DFT results

Compound, Case, Functional, Remark, NQCC C_Q for ¹⁷O [MHz]
low-density amorphous structure of InGaZnO₄ at 5.53 grams per cubic centimetre, "O atom (bonded to 1 In and 2 Ga; 2.63 Å from the defect) at interstitial H (charge -1; as a hydroxyl; nearest metals Ga at 2.4 Å, In at 2.8 Å, In at 2.8 Å, Ga at 2.9 Å and Zn at 2.9 Å)", HSE06 on r2SCAN geometries, "such values missed their lab check; a learned potential made the glass; it may ionize in a larger cell; metals trap two of the electrons, and in HSE06 such forms are almost never as stable as charge +1; includes a lasting rearrangement of the glass", 4.67